Q: What does r²SCAN+rVV10 give for TlAgHgTe2 in Pmc21?
A: The volumetric mass density is 8.54 g/cm3, the decomposition energy (negative if stable) is 33 meV atom⁻¹ and the cohesive energy is 2.43 eV per atom.